Computed values

monoclinic ordered K1.5Na0.5CuAs in Pm, V_As^0 (9-fold site), 32-atom supercell; PBEsol (remark: doubtful); net spin moment of the cell: 0.000 μB; largest spin moment on one atom: 0.000 μB
monoclinic Sc2BiSe in C2/m; PBEsol; density of states within about 0.4 eV of the Fermi level: 0.507 states/eV per atom; shear modulus (Hill average): 43.25 GPa; Young's modulus (Hill average): 109.1 GPa; Poisson's ratio (Hill average): 0.261; longitudinal speed of sound in a polycrystal: 4.398 km/s; transverse speed of sound in a polycrystal: 2.501 km/s
tetragonal HfTe4 in P4/mcc; PET-OMAD-S (machine-learned potential); elastic constant C44: 14.16 GPa; Poisson's ratio (Hill average): 0.210; longitudinal speed of sound in a polycrystal: 2.959 km/s; transverse speed of sound in a polycrystal: 1.794 km/s; elastic Debye temperature: 188.5 K
PtPd6Ag in P4/mmm; MGGAC; density of states within about 0.4 eV of the Fermi level: 1.401 states/eV per atom
Ti2CSn in C2/m; HSE12s; theoretical band gap: 0.00 eV
andalusite (Al2SiO5), Fe_Al (5-fold site), site fraction 1/16; HSE06; lattice constant a: 7.823 Å; lattice constant b: 7.917 Å; lattice constant c: 5.569 Å; mean distance from the doped site to its 5 nearest neighbours: 1.922 Å; change in volume per atom: 0.909 %
μ-Ta7Fe6(10-11), film thickness 12.5 Å; r2SCAN; density of states within about 0.2 eV of the Fermi level: 0.857 states/eV per atom; spin polarisation near the Fermi level: 8.29 %; largest spin moment on one atom: 3.029 μB
tetragonal ScCoBN(100) in P4/nmm, film thickness 6.6 Å; vdW-DF3-opt2; density of states within about 0.2 eV of the Fermi level: 0.544 states/eV per atom